Computed values

perovskite SrTiO3 with 2 Y for Sr and 2 Al for Ti in 8 formula units (one quasi-random cell, stress-free, space group P1, pseudocubic axes a ≤ b ≤ c) was studied in DFT (LDA) (remark: not checked against measurements), where its lattice constant a equals 3.800 Å, its lattice constant b equals 3.807 Å, its lattice constant c equals 3.811 Å, its volume per formula unit equals 55.13 Å³, its mean bond angle at the anions that join octahedra equals 162.4 degrees and its largest deviation of a cell angle from 90° equals 0.1 degrees. the gas-phase dissociative electron attachment e⁻ + MoO2Cl(NH2) → MoOCl(NH2)⁻ + O was studied in CCSD(T)//ωB97X-D3(BJ) (remark: not checked against measurements; some of this molecule's thresholds have a large triples correction), where its thermochemical threshold energy at 0 K equals 4.96 eV. Within LAK on r2SCAN geometries, an O atom (bonded to 4 Zn; 3.03 Å from the defect) at interstitial H (charge -1; as a hydroxyl; nearest metals Zn at 2.4 Å, In at 2.5 Å, Zn at 2.6 Å, In at 2.6 Å and Zn at 2.8 Å) in amorphous In-Zn oxide (In:Zn = 1:3) (remark: such values missed their lab check; a learned potential made the glass; metals trap two of the electrons, and in HSE06 such forms are almost never as stable as charge +1; includes a lasting rearrangement of the glass) is found to have a quadrupole coupling C_Q of ¹⁷O of 2.00 MHz. B/La co-substituted wurtzite AlN with cation-site fractions of 12.5% B and 12.5% La (zero pressure, one Al$_{36}$B$_6$La$_6$N$_{48}$ SQS, single-domain state) was studied in r2SCAN+rVV10 (remark: this method missed its lab check), where its piezoelectric constant d33,f of a clamped film (along c) equals 5.71 pm/V.